Calculated properties

Task: estimate the DD-r2SCAN result for the complex formed by C substituting for O and Y substituting for Hf (C_O–Y_Hf) in baddeleyite-type hafnium oxide (charge-state-specific ground-state geometry) (remark: not checked against measurements).
Answer: lowest principal value of the elastic dipole (positive if it expands the crystal) (charge +3, Fermi level at the valence band top) 1.0 eV, middle principal value of the elastic dipole (positive if it expands the crystal) (charge +3, Fermi level at the valence band top) 13.9 eV and highest principal value of the elastic dipole (positive if it expands the crystal) (charge +3, Fermi level at the valence band top) 21.3 eV

Q: What does DFT-r2SCAN give for an Pt atom dissolved interstitially in amorphous W36Si14N50 (relaxed from the largest voids, site-averaged) (remark: this method missed its lab check; a learned potential made the glass; the glass settled further at some sites; single hops understate the barrier to diffusion)?
A: The barrier of the easiest single hop is 1.26 eV and the solution energy at the easiest hop's saddle (against bulk Pt) is 1.78 eV.

Task: estimate the G0W0@ωB97X-D3(BJ)//ωB97X-D3(BJ) result for gaseous Ni(dmamp) (name: (1-dimethylamino-2-methyl-2-propoxo)nickel) (remark: not checked against measurements).
Answer: binding energy of occupied level 25 (counted from the highest, with levels of like energy grouped) 14.4 eV, binding energy of occupied level 26 (counted from the highest, with levels of like energy grouped) 14.8 eV, binding energy of occupied level 27 (counted from the highest, with levels of like energy grouped) 16.1 eV, binding energy of occupied level 28 (counted from the highest, with levels of like energy grouped) 16.6 eV, binding energy of occupied level 29 (counted from the highest, with levels of like energy grouped) 16.9 eV and binding energy of occupied level 30 (counted from the highest, with levels of like energy grouped) 17.6 eV

Q: What does rev-vdW-DF2 give for the reaction SiH4* + Cl* → SiH3* + HCl* on Si-terminated tetragonal WSi2(112) precovered with 8.0 Cl per nm² (1.24 nm² cell) (remark: this method missed its lab check on clean surfaces' barriers; the surface itself rearranges; the layer rearranges into a lower form than its reference; the layer has a lower arrangement that the search missed; the barrier may be too high, as the path starts above the reactants' lowest state; the layer rearranges into a higher form than its reference, and a lower one may exist; may include a further rebuilding of the surface)?
A: The activation barrier from the separately adsorbed reactants is 1.97 eV.

Q: What does rev-vdW-DF2 give for an ordered monolayer of the sulfonic acid C4H10O3S (R-SO3H → RSO3* + ½ H2, R = butyl) on pristine Rh(111) (areal density 4.6 nm⁻², 2-molecule supercell) (remark: this kind of calculation missed its lab check; such tilts were far too large)?
A: The mean tilt of the tails from the surface normal is 37 degrees.

Q: What does DD-PBE0 on HSE06 geometries give for the complex formed by a substitutional Pt dopant and an interstitial Li atom (Pt_Si–Li_i) in diamond cubic silicon (charge 0, spin 1/2, about C1 symmetry, nucleus: Pt with 4 Si at 2.34 to 2.36 Å and 1 Li at 2.50 Å, part of the defect and with the most spin) (remark: the ground state is unsure)?
A: The net spin on the atom (in its Voronoi cell) is 0.217 electrons.

Q: What does HSE06 (relaxed in HSE06) give for interstitial Cl in amorphous Ga2O3 (at a site where it rests at charge -1 as a chloride ion, with Cl bonded to Ga at 2.37 Å, Ga at 2.46 Å, Fermi level at the conduction band minimum, against ½Cl2) (remark: a learned potential made the glass; not checked against measurements; one site in one model; includes a lasting rearrangement of the glass)?
A: The formation energy (charge -1) is -1.39 eV.

Task: estimate the r2SCAN+rVV10 result for a top Ga atom (originally bonded to 5 F) carrying 3 NH2 (the surface has 3 F fewer) on GaF3(01-12), fivefold site (A = 2.01 nm² per surface cell).
Answer: Bader charge of the Ga atom 1.91 e, total Bader charge of the ligands -1.30 e, outward displacement of the Ga atom 0.18 Å, length of the Ga atom's shortest bond to the surface 1.93 Å and number of the Ga atom's remaining bonds to the surface 2

Task: estimate the HSE06 (relaxed in HSE06) result for chlorine interstitial in melt-quenched amorphous InGaZnO4 (270 K/ps) (site average) (remark: a learned potential made the glass; not checked against measurements; a lower hop is often missed; one hop doesn't show how mobile it is).
Answer: lowest single-hop barrier (charge -1, Cl moves to another place) 0.97 eV

Q: What does RPBE give for a single Al adatom at an Bi-substituted A-type step of Al(111), with every second edge atom replaced by Bi (remark: the adatom is metastable, as it's lower once it enters or rearranges the surface; the added element's arrangement is assumed)?
A: The energy at the step's foot relative to the terrace is -0.423 eV.

Task: estimate the DFT-r2SCAN result for an In atom (bonded to 6 O at 2.13 to 2.33 Å) in amorphous In-Ga-O with In:Ga = 2:1 (melt-quench model no. 3, without defects) (remark: such values missed their lab check, which had only other elements; a learned potential made the glass).
Answer: quadrupole coupling C_Q of ¹¹⁵In 145 MHz and field-gradient asymmetry η 0.49

Q: What does DFT-r2SCAN give for Cl substituting for Si at the coincidence interface of tetragonal MoSi2(110) with N-terminated WC-type TaN(0001) (one solute atom per 0.71 nm², matched at 4:9 surface cells, rotated by 0.1°, TaN strained by 2.8% and 2.5%) (remark: not checked against measurements; an idealized interface, with no sites tried inside the TaN)?
A: The segregation energy from a substitutional site in bulk MoSi2 (negative if bound) (most stable site) is -2.92 eV.